formula; symmetry; functional; refractive index at long wavelengths; electronic permittivity; refractive index at 589 nm; birefringence at long wavelengths; birefringence at 589 nm; Abbe number
CsCO₂N₅; #15; r²SCAN shifted to the HSE06 gap; 1.71; 2.91; 1.75; 0.197; 0.204; 23